Simulation summary

MnNiF6 (R-3) was studied in LDA+U, where its magnetization M equals 0.62 μB/atom. Measurements on it find a saturation moment per atom of 0.569 μB (LiSbF6 type, 4.2 K, magnetization vs 1/H).
Within DFT (r2SCAN), a (10-11)-oriented AlFe3Ge surface (R-3m, #166) (12.6 Å thick film) is found to have a magnetization M of 1.41 μB/atom.
AuCrTe2 (R-3m) was studied in optPBE-vdW, where its magnetization M equals 0.75 μB/atom.
Na2ReI6 (P-31m) was studied in r²SCAN+rVV10 (remark: not the ground state), where its magnetization M equals 0.33 μB/atom.